## Li₆TeO₆ (space group R3̄), ion: Li, by: vacancy
the learned potential PET-MAD (on structures that it relaxed and DFT didn't) results
vacancy-mediated Li migration barrier (MLIP): 0.48 eV
activation energy for lithium migration in all three dimensions by the vacancy mechanism, from a machine-learned interatomic potential: 0.56 eV

## LiOH·2H2O (space group P1), ion: Li, by: vacancy, directions: 1
a learned potential (on structures that it relaxed and DFT didn't) results
vacancy-mediated Li migration barrier (MLIP): 0.27 eV